{"formula": "sapphire (aluminum oxide)", "case": "substitutional Rh on the Al site, charge-state-specific ground-state geometry", "xc": "DFT (r2SCAN)", "remark": "the supercell may bias an open shell's anisotropy; not checked against measurements", "lowest principal value of the elastic dipole tensor for q = +1, EF = E_VBM (positive = expansive) [eV]": 6.5, "P2 (principal elastic dipole components ordered P1 ≤ P2 ≤ P3, positive = expansive), q = +1, EF = E_VBM [eV]": 6.5, "largest principal elastic dipole component, q = +1, Fermi level referenced to and set at the VBM (positive sign for lattice dilation) [eV]": 13.8}